{"formula": "gas-phase dissociative electron attachment e⁻ + nPrNH2 → nPr⁻ + NH2", "case": "parent molecule: propylamine", "xc": "PBE0-D3(BJ)//ωB97X-D3(BJ)", "remark": "not checked against measurements", "thermochemical threshold energy at 0 K [eV]": 3.68}
{"formula": "the gas-phase dissociative ionization e⁻ + TeO(OH)2 → Te(OH)2⁺ + O + 2 e⁻", "xc": "ωB97M-V//ωB97X-D3(BJ)", "remark": "not checked against measurements", "thermochemical threshold energy at 0 K [eV]": 12.39}
{"formula": "gas-phase dissociative electron attachment e⁻ + InH2Me → InHMe⁻ + H", "xc": "PBE0-D3(BJ)//ωB97X-D3(BJ)", "remark": "not checked against measurements", "thermochemical threshold energy at 0 K [eV]": 1.69}
{"formula": "electron-impact cracking of FeF2(CO) gas to FeF(CO)⁺ + F + 2e⁻", "xc": "ωB97M-V//ωB97X-D3(BJ)", "remark": "not checked against measurements", "thermochemical threshold energy at 0 K [eV]": 12.82}
{"formula": "the gas-phase dissociative electron attachment e⁻ + LaCl2(NEtMe) → LaCl(NEtMe) + Cl⁻", "xc": "r2SCAN-D4//ωB97X-D3(BJ)", "remark": "not checked against measurements", "thermochemical threshold energy at 0 K [eV]": 1.79}
{"formula": "gas-phase dissociative ionization e⁻ + Ge(OEt)4 → Ge(OEt)3⁺ + OEt + 2 e⁻", "xc": "PBE0-D3(BJ)//ωB97X-D3(BJ)", "remark": "not checked against measurements; a structure keeps a stray imaginary mode", "thermochemical threshold energy at 0 K [eV]": 10.42}
{"formula": "gas-phase ion-pair formation e⁻ + tBuBr → CH3CBr(CH2)CH3⁺ (rearranged) + H⁻ + e⁻", "case": "parent molecule: tert-butyl bromide", "xc": "B2GP-PLYP-D3(BJ)//ωB97X-D3(BJ)", "remark": "not checked against measurements", "thermochemical threshold energy at 0 K [eV]": 10.51}
{"formula": "the gas-phase dissociative ionization e⁻ + HfCl2Br → HfClBr + Cl⁺ + 2 e⁻", "xc": "PBE0-D3(BJ)//ωB97X-D3(BJ)", "remark": "not checked against measurements", "thermochemical threshold energy at 0 K [eV]": 18.21}
{"formula": "gas-phase reaction e + BH(NH3) → NH3⁺ + BH + 2e", "xc": "CCSD(T)//ωB97X-D3(BJ)", "remark": "not checked against measurements; a ground state's spin is unsure; spin-contaminated", "thermochemical threshold energy at 0 K [eV]": 10.66}
{"formula": "the gas-phase dissociative ionization e⁻ + N2F2 → NF⁺ + NF + 2 e⁻", "case": "parent molecule: difluorodiazene", "xc": "CCSD(T)//ωB97X-D3(BJ)", "thermochemical threshold energy at 0 K [eV]": 16.13}
{"formula": "the gas-phase dissociative electron attachment e⁻ + PbF → Pb + F⁻", "xc": "PBE0-D3(BJ)//ωB97X-D3(BJ)", "remark": "not checked against measurements; an atom's spin-orbit lowering may be too small", "thermochemical threshold energy at 0 K [eV]": 0.81}
{"formula": "the gas-phase dissociative electron attachment e⁻ + RuEt(CO) → Ru(CO)⁻ + C2H5", "xc": "r2SCAN-D4//ωB97X-D3(BJ)", "remark": "not checked against measurements", "thermochemical threshold energy at 0 K [eV]": 1.17}
{"formula": "the gas-phase dissociative ionization e⁻ + SnH2(OMe)2 → SnH2(OMe)⁺ + OCH3 + 2 e⁻", "xc": "PBE0-D3(BJ)//ωB97X-D3(BJ)", "remark": "not checked against measurements", "thermochemical threshold energy at 0 K [eV]": 10.45}
{"formula": "gas-phase DEA channel Ge(CF3) + e⁻ → Ge⁻ + CF3", "xc": "ωB97M-V//ωB97X-D3(BJ)", "remark": "not checked against measurements", "thermochemical threshold energy at 0 K [eV]": 1.47}
{"formula": "the gas-phase ion-pair formation e⁻ + Ti(SH) → Ti⁺ + SH⁻ + e⁻", "xc": "r2SCAN-D4//ωB97X-D3(BJ)", "remark": "not checked against measurements", "thermochemical threshold energy at 0 K [eV]": 7.81}
{"formula": "electron-induced heterolytic cleavage of an isolated C4F10 molecule into C2F5⁺ and C2F5⁻ ions", "case": "parent molecule: decafluorobutane", "xc": "PBE0-D3(BJ)//ωB97X-D3(BJ)", "remark": "not checked against measurements", "thermochemical threshold energy at 0 K [eV]": 11.09}
{"formula": "gas-phase dissociative ionization e⁻ + RuMe(CO)2 → RuMe(CO)⁺ + CO + 2 e⁻", "xc": "PBE0-D3(BJ)//ωB97X-D3(BJ)", "remark": "not checked against measurements", "thermochemical threshold energy at 0 K [eV]": 9.28}
{"formula": "gas-phase dissociative ionization e⁻ + RhCp(PMe3) → Rh(PMe3) + Cp⁺ + 2 e⁻", "xc": "B2GP-PLYP-D3(BJ)//ωB97X-D3(BJ)", "remark": "not checked against measurements; a ground state's spin is unsure", "thermochemical threshold energy at 0 K [eV]": 11.13}
{"formula": "gas-phase dissociative ionization e⁻ + InMe2(AsH3) → InMe(AsH3)⁺ + CH3 + 2 e⁻", "xc": "B2GP-PLYP-D3(BJ)//ωB97X-D3(BJ)", "remark": "not checked against measurements", "thermochemical threshold energy at 0 K [eV]": 7.91}
{"formula": "the gas-phase ion-pair formation e⁻ + TaCl2 → TaCl⁺ + Cl⁻ + e⁻", "xc": "B2GP-PLYP-D3(BJ)//ωB97X-D3(BJ)", "remark": "not checked against measurements; a ground state's spin is unsure", "thermochemical threshold energy at 0 K [eV]": 9.06}
{"formula": "electron-impact cracking of MoF5(SH) gas to MoF4(SH)⁺ + F + 2e⁻", "xc": "PBE0-D3(BJ)//ωB97X-D3(BJ)", "remark": "not checked against measurements", "thermochemical threshold energy at 0 K [eV]": 12.59}
{"formula": "the gas-phase dissociative electron attachment e⁻ + AlMe2(dmp) → AlMe2⁻ + dmp", "case": "dmp: 3-dimethylaminopropyl", "xc": "ωB97M-V//ωB97X-D3(BJ)", "remark": "not checked against measurements", "thermochemical threshold energy at 0 K [eV]": 3.56}
{"formula": "gas-phase dissociative ionization e⁻ + TiCl3(NMe2) → TiCl2(NMe2)⁺ + Cl + 2 e⁻", "xc": "ωB97M-V//ωB97X-D3(BJ)", "remark": "not checked against measurements", "thermochemical threshold energy at 0 K [eV]": 11.71}
{"formula": "the gas-phase dissociative electron attachment e⁻ + SnMe2I → SnMeI + CH3⁻", "xc": "CCSD(T)//ωB97X-D3(BJ)", "remark": "not checked against measurements", "thermochemical threshold energy at 0 K [eV]": 1.31}
{"formula": "gas-phase DEA pathway of In(OAc)2 with In(OAc)⁻ as the ionic fragment and OAc as the neutral fragment", "xc": "PBE0-D3(BJ)//ωB97X-D3(BJ)", "remark": "not checked against measurements", "thermochemical threshold energy at 0 K [eV]": 1.70}
{"formula": "IF(g) + e⁻ → I⁻(g) + F(g)", "xc": "ωB97M-V//ωB97X-D3(BJ)", "remark": "not checked against measurements", "thermochemical threshold energy at 0 K [eV]": -0.27}
{"formula": "gas-phase dissociative ionization e⁻ + ZnMe2(OMe2) → ZnMe2 + Me2O⁺ + 2 e⁻", "xc": "r2SCAN-D4//ωB97X-D3(BJ)", "remark": "not checked against measurements", "thermochemical threshold energy at 0 K [eV]": 9.72}
{"formula": "gas-phase dissociative electron attachment e⁻ + B(OEt) → B⁻ + OEt", "xc": "ωB97M-V//ωB97X-D3(BJ)", "remark": "not checked against measurements; a structure keeps a stray imaginary mode", "thermochemical threshold energy at 0 K [eV]": 5.96}
{"formula": "dissociative electron attachment to gas-phase Si(NCO)2 forming NCO⁻ and Si(NCO)", "xc": "PBE0-D3(BJ)//ωB97X-D3(BJ)", "remark": "not checked against measurements", "thermochemical threshold energy at 0 K [eV]": 1.25}
{"formula": "gas-phase ion-pair formation e⁻ + SnCpCl3 → SnCl3⁻ + Cp⁺ + e⁻", "xc": "B2GP-PLYP-D3(BJ)//ωB97X-D3(BJ)", "remark": "not checked against measurements", "thermochemical threshold energy at 0 K [eV]": 6.39}
{"formula": "the gas-phase dissociative electron attachment e⁻ + SiH2Et → SiHEt⁻ + H", "xc": "B2GP-PLYP-D3(BJ)//ωB97X-D3(BJ)", "remark": "not checked against measurements", "thermochemical threshold energy at 0 K [eV]": 2.15}
{"formula": "gas-phase ion-pair formation e⁻ + NbO(OMe) → Nb(OMe)⁺ + O⁻ + e⁻", "xc": "CCSD(T)//ωB97X-D3(BJ)", "remark": "not checked against measurements; some of this molecule's thresholds have a large triples correction", "thermochemical threshold energy at 0 K [eV]": 12.30}